Calculated properties

At the HSE06 on r²SCAN geometries level, an extra Co atom in organosilicate glass (SiCOH) with one methyl group to each Si (charge state +2, EF at midgap, averaged over the lowest-energy site of each cell) (remark: not checked against measurements; the glass is a bond-switching model) shows a solution energy (against a free Co atom) of 0.11 eV. According to RPBE, GaAs (space group F-43m) (in tension along [221], other stresses relaxed) (remark: the same calculation in r2SCAN missed its lab check) has an ideal tensile strength (first peak of the true stress) of 9.74 GPa. According to rev-vdW-DF2, the reaction Mo(CH2CHCH2)Cp(CO)2* → MoCp(CO)2* + CH2CHCH2* on Mo(110) precovered with 1.7 (Cp) per nm² (slab area 1.75 × 10⁻¹⁴ cm² per cell) (remark: this method missed its lab check on clean surfaces' barriers; no saddle, as the path falls straight to the products) has an energy of the proposed path's top relative to the gas-phase reactant of -5.01 eV. At the r²SCAN with semicore states level, an O atom (bonded to 2 In and 1 Zn at 1.93 to 2.08 Å) in amorphous In-Ga-Zn-O (In:Ga:Zn = 10:1:1) (undefected host, quenched structure no. 1) (remark: such values missed their lab check; a learned potential made the glass) shows a quadrupole coupling C_Q of ¹⁷O of 4.86 MHz.